We ran PBEsol on the band of the Hf-O stretch of O bonded to Hf and Si (mixed with the motion of the slab's own bonds; Si-O stretch of O bonded to Hf and Si; one mode per cell) at the reacting site after the step O-H* + HfCl4 → O-HfCl3* + HCl on dimerized Si(100)-(2×1) slab with one Si–OH and one Si–H bond per dimer (all Si–OH on the same side of the row) (cell area 1.2 nm²) (remark: not checked against measurements; the product may have lower forms; less sure, as it couples to atoms that were held; rough, from few k-points) and found that its infrared band strength per cell, summed over the two in-plane axes is 29 km/mol.
We ran PBEsol on the band of the Si-O stretch of OH bonded to Si (mixed with the motion of the slab's own bonds; one mode per cell) at the reacting site after the step O-H* + Hf(OMe)4 → O-Hf(OMe)3* + MeOH on α-cristobalite SiO2(101) with 4.9 single silanols per nm² (1.6 nm² cell) (remark: not checked against measurements; the product may have lower forms) and found that its I_IR per cell (E ⊥ surface) is 71 km/mol.